First-principles data

Within PET-MAD-S 1.6+D3(BJ) (machine-learned potential), MgHg3Se4 in I-42m (remark: without LO-TO splitting) is found to have a highest phonon wavenumber at q = 0 (without LO–TO splitting) of 283 cm⁻¹.

Y₂ScInN₄ in P4mm was studied in PET-MAD-S 1.6 (machine-learned potential), where its K0 equals 164 GPa.

Within TASK, Ti₂VSi₃ in Amm2 (-0.8% (100) biaxial strain) is found to have a DOS near EF (about ±0.2 eV) of 0.474 states/eV per atom.

Within r2SCAN+SOC, Cd₃Mg₄S₆Se in R3m is found to have a calculated electronic band gap of 2.40 eV.